| Compound | Symmetry | Case | Theory | Remark | Result |
|---|---|---|---|---|---|
| cubic perovskite strontium titanate | - | La(Sr) defect, 1 in 8 | PBEsol | doubtful | substitution energy -1.1 eV |
| MgCd3Zn2Te6 | P3m1 | neutral Te vacancy (site 6 of 6), 36-atom cell | PBEsol | - | theoretical widest gap near the Fermi level 0.697 eV; theoretical gap between filled and empty levels 0.697 eV |
| ordered PtS0.5Se1.5 | P3m1 | V(S)^{0} defect, 24-atom cell | TPSS | - | density of states within about 0.4 eV of the Fermi level 0.302 states/eV per atom |
| InAlS3 | R-3 | - | SevenNet-0 (machine-learned potential) | - | shear modulus (Hill average) 16.45 GPa; Young's modulus (Hill average) 45.84 GPa; elastic constant C11 120.9 GPa; elastic constant C12 71.22 GPa; elastic constant C13 43.36 GPa; elastic constant C33 98.52 GPa |
| VSeTe | P-3m1 | 2D sheet, 1 layer | LDA | - | net magnetic moment 0.2 μB/atom |
| WMoB2 | I-4m2 | - | MACE-MPA-0 (machine-learned potential) | - | formation energy -0.4 eV/atom |
| rhombohedral GeSe | R3m | sheet, 2 layers | LDA | - | mean electron effective mass 0.32 m_e |
| NaNCO | R3m | Cd(Na) defect, 1 in 8 | r²SCAN | - | lattice constant a 3.611 Å; lattice constant c 15.11 Å; mean distance from the doped site to its 6 nearest neighbours 2.606 Å; change in volume per atom 3.102 % |